SrMgLa2O5 in Immm; DD-r2SCANH; calculated energy band gap: 5.0 eV
CSe2 (carbon diselenide) in P42/mnm, initial space group P42/mnm; evGW0@PBEsol; calculated energy band gap: 5.0 eV
MnAu3Ga in P21/m, spins ferromagnetic; TASK; calculated energy band gap: 0.0 eV
Na2Se5 in C2/m, +1.5% shear strain between [001] and [010]; PBEsol (remark: doubtful: the gap is so narrow that the bands may be crossed or inverted); calculated energy band gap: 0.0 eV